[PBEsol] PdPt3Ni4Ge2Si2 [I4mm]: energy of formation = -0.58 eV/atom
[PBEsol] GaAl2N2P [P21]: energy of formation = -0.85 eV/atom
[SevenNet-0 (machine-learned potential)] AlGa3O4 [C2]: energy of formation = -1.70 eV/atom
[PBEsol] ZnIn2SnN4 [I-4]: energy of formation = -0.01 eV/atom
[MS2] TlPbGaBr6 [P3]: energy of formation = -0.88 eV/atom
[r2SCAN] Mg8Cu2AlZn [P422]: energy of formation = -0.06 eV/atom
[TM] In6Al2O [Fm-3m]: energy of formation = -0.04 eV/atom
[rVV10] In4O4I3Br [Cm]: energy of formation = -1.29 eV/atom
[MACE-MPA-0 (machine-learned potential)] Ti8CO [Fm-3m]: energy of formation = -0.73 eV/atom
[r2SCAN] WRuSiGe3 [Cm]: energy of formation = 0.05 eV/atom
[MS2] InAlBP3 [P3m1] (remark: doubtful: it includes the strain energy of another functional's geometry): energy of formation = -0.16 eV/atom
[BEEF-vdW] In2Ga3BP6 [Pmm2] (remark: doubtful: it includes the strain energy of another functional's geometry): energy of formation = -0.17 eV/atom
[PET-OMAD-S (machine-learned potential)] CuAlTe2 [P-4m2]: energy of formation = -0.27 eV/atom
[MS1] Mo2VSi3 [Amm2]: energy of formation = -0.16 eV/atom
[r2SCAN] CuSbSiTe4 [I-4]: energy of formation = 0.00 eV/atom
[PET-OMat-S (machine-learned potential)] HfTiSi [Ima2]: energy of formation = -0.69 eV/atom
[PBEsol] Mo2NbIr [P42/mmc]: energy of formation = -0.20 eV/atom
[HSE06] RhPt [Pm-3m]: energy of formation = 0.17 eV/atom
[BLYP] AgCu2Al [P4/mmm]: energy of formation = -0.05 eV/atom
[MACE-MPA-0+D3(BJ) (machine-learned potential)] Na2TlBiI4Br2 [P1]: energy of formation = -1.18 eV/atom
[LDA] TiSiN2O [Cc]: energy of formation = -1.93 eV/atom
[SCAN] SnGeSi2O8 [Cmmm]: energy of formation = -2.33 eV/atom
[r2SCAN+D3(BJ)] K4SeSO6 [P3m1]: energy of formation = -1.78 eV/atom
[PBEsol] BeAg2SiS4 [I-4]: energy of formation = -0.58 eV/atom